Q: What does OFR2 give for cubic Zr6AgSn [#200]?
A: The average DOS within approximately ±0.2 eV of the Fermi level is 0.671 states/eV per atom.

Q: What does v2-sregTM give for hexagonal CrSn2 [#180] ((0001) biaxial strain, ε = -1.5%)?
A: The average DOS within approximately ±0.2 eV of the Fermi level is 0.612 states/eV per atom, the spin polarization near the Fermi level is 1.77 % and the highest spin magnetic moment among all atomic sites is 2.805 Bohr magnetons.

Task: estimate the DFT (PBEsol) result for tetragonal CoCu [#129] (at p = 10 GPa).
Answer: average DOS within approximately ±0.2 eV of the Fermi level 0.915 states/eV per atom, average Fermi velocity 3.220 10⁵ m/s, spin polarization near the Fermi level -60.13 %, highest spin magnetic moment among all atomic sites 1.420 Bohr magnetons and enthalpy relative to the P-3m1 phase 44.42 meV/atom

Q: What does OFR2 give for V3Ta5 [P4/mmm]?
A: The average DOS within approximately ±0.2 eV of the Fermi level is 1.635 states/eV per atom.

Q: What does HSE06 hybrid DFT give for tetragonal Fe5Ir4 [#139] (remark: not the ground state)?
A: The average DOS within approximately ±0.2 eV of the Fermi level is 0.414 states/eV per atom, the spin polarization near the Fermi level is 10.24 % and the highest spin magnetic moment among all atomic sites is 3.252 Bohr magnetons.

Q: What does r²SCAN-L give for Ag2CeN2 [P-3m1] (+2.4% biaxial strain in the (0001) plane, other dimensions held)?
A: The average DOS within approximately ±0.2 eV of the Fermi level is 0.166 states/eV per atom, the energy difference ΔE with respect to the unstrained lattice is 14.34 meV/atom and the average in-plane stress (tensile positive) is 6.581 GPa.

Q: What does r2SCAN meta-GGA give for KCaTa2O6 [Cmmm]?
A: The average DOS within approximately ±0.2 eV of the Fermi level is 0.173 states/eV per atom.

Q: What does HISS give for orthorhombic Rh2Cu7 [#69] (with the lattice vectors of Rh2Pt7)?
A: The average DOS within approximately ±0.2 eV of the Fermi level is 0.416 states/eV per atom.

Q: What does vdW-DF2 give for PbO2 [Fm-3m]?
A: The average DOS within approximately ±0.2 eV of the Fermi level is 0.507 states/eV per atom and the average Fermi velocity is 1.767 10⁵ m/s.

Task: estimate the rev-vdW-DF2 result for tetragonal WAl8 [#139] ((001) biaxial strain, ε = +2%).
Answer: average DOS within approximately ±0.2 eV of the Fermi level 0.474 states/eV per atom

Task: estimate the r2SCAN meta-GGA result for Ni3Zn3Ga2 [Pmmm].
Answer: average DOS within approximately ±0.2 eV of the Fermi level 0.429 states/eV per atom, shear modulus (VRH average) 42.67 GPa, VRH-averaged elastic modulus E 116.7 GPa, VRH Poisson's ratio 0.367, longitudinal wave speed c_L in a polycrystal 4.867 km s⁻¹ and transverse elastic wave velocity in the polycrystal 2.229 km s⁻¹

Task: estimate the SOGGA result for tetragonal ScCr2Ge2 [#139] ((001) plane strained biaxially by -1.5%, remaining dimensions unchanged).
Answer: average DOS within approximately ±0.2 eV of the Fermi level 0.535 states/eV per atom, highest spin magnetic moment among all atomic sites 1.773 Bohr magnetons, energy difference ΔE with respect to the unstrained lattice 6.084 meV/atom and average in-plane stress (tensile positive) -3.891 GPa

Task: estimate the r2SCAN meta-GGA result for MgSn4Se5 [R-3m].
Answer: average DOS within approximately ±0.2 eV of the Fermi level 0.024 states/eV per atom

Task: estimate the DFT (PBEsol) result for Cr3SiP [Cmcm].
Answer: average DOS within approximately ±0.2 eV of the Fermi level 1.042 states/eV per atom

Q: What does r2SCAN meta-GGA give for tetragonal YS2 [#136]?
A: The average DOS within approximately ±0.2 eV of the Fermi level is 1.237 states/eV per atom.

Task: estimate the DFT (PBEsol) result for Pt2Li [Fd-3m].
Answer: average DOS within approximately ±0.2 eV of the Fermi level 0.385 states/eV per atom

Q: What does r2SCAN meta-GGA give for cubic Mn4N [#221]?
A: The average DOS within approximately ±0.2 eV of the Fermi level is 0.853 states/eV per atom, the spin polarization near the Fermi level is -63.90 % and the highest spin magnetic moment among all atomic sites is 3.969 Bohr magnetons.
As measured, Mn4N (Pm-3m) has an ordered moment of 3.8 μB (for Mn, 1a site).

Q: What does HSE06 hybrid DFT give for TiRh7 [Fm-3m] (-1% biaxial strain in the (110) plane) (remark: doubtful: the k-mesh, or the interpolation on it, may be too coarse)?
A: The average DOS within approximately ±0.2 eV of the Fermi level is 0.804 states/eV per atom.

Q: What does DFT (PBEsol) give for Sr2Zn3Ga4Si [P-4m2]?
A: The average DOS within approximately ±0.2 eV of the Fermi level is 0.296 states/eV per atom.

Q: What does r²SCAN+rVV10 give for hexagonal ZrFe2Sb [#194] (remark: not the ground state)?
A: The average DOS within approximately ±0.2 eV of the Fermi level is 0.659 states/eV per atom, the spin polarization near the Fermi level is -25.08 % and the highest spin magnetic moment among all atomic sites is 2.531 Bohr magnetons.

Task: estimate the r2SCAN meta-GGA result for Y2PdMn3Sn4 [P-4m2].
Answer: average DOS within approximately ±0.2 eV of the Fermi level 0.573 states/eV per atom, spin polarization near the Fermi level -31.28 %, shear modulus (VRH average) 18.74 GPa, VRH-averaged elastic modulus E 51.08 GPa, stiffness matrix element C11 82.08 GPa and stiffness matrix element C12 43.83 GPa

Task: estimate the HSE06 hybrid DFT result for orthorhombic WVTe4 [#35].
Answer: average DOS within approximately ±0.2 eV of the Fermi level 0.322 states/eV per atom

Task: estimate the r²SCAN+D3(BJ) result for rhombohedral HfZrVS6 [#146].
Answer: average DOS within approximately ±0.2 eV of the Fermi level 0.521 states/eV per atom, spin polarization near the Fermi level 97.73 % and highest spin magnetic moment among all atomic sites 1.218 Bohr magnetons

Q: What does HSE06 hybrid DFT give for orthorhombic MoWCo4Ni2 [#65] ((010) biaxial strain, ε = +1.2%)?
A: The average DOS within approximately ±0.2 eV of the Fermi level is 0.535 states/eV per atom, the energy difference ΔE with respect to the unstrained lattice is 3.775 meV/atom and the average in-plane stress (tensile positive) is 4.389 GPa.

Task: estimate the TASK result for monoclinic Ge2SnSe2Te2 [#12] (with the lattice vectors of Ge2PtSe2Te2).
Answer: average DOS within approximately ±0.2 eV of the Fermi level 0.271 states/eV per atom

Q: What does r²SCAN+rVV10 give for hexagonal W2TiSe6 [#187] (with the lattice vectors of W2TiS6)?
A: The average DOS within approximately ±0.2 eV of the Fermi level is 0.141 states/eV per atom.

Q: What does HSE06 hybrid DFT give for Hf2TlC MAX phase (uniaxial [0001] strain of +3%)?
A: The average DOS within approximately ±0.2 eV of the Fermi level is 0.167 states/eV per atom.

Task: estimate the HISS result for Ta2W3Ti2 [R-3m].
Answer: average DOS within approximately ±0.2 eV of the Fermi level 0.845 states/eV per atom

Task: estimate the DFT (PBEsol) result for Ag3Ga2 [C2/m].
Answer: average DOS within approximately ±0.2 eV of the Fermi level 0.273 states/eV per atom

Task: estimate the HSE06 hybrid DFT result for orthorhombic Zr2Ag2Tl3Sn [#69].
Answer: average DOS within approximately ±0.2 eV of the Fermi level 0.362 states/eV per atom

Q: What does DFT (PBEsol) give for rhombohedral Ta2NbB6 [#166]?
A: The average DOS within approximately ±0.2 eV of the Fermi level is 0.327 states/eV per atom.

Task: estimate the DFT-LDA result for CuO [Cmce] (+1.5% shear strain between [010] and [100]).
Answer: average DOS within approximately ±0.2 eV of the Fermi level 0.829 states/eV per atom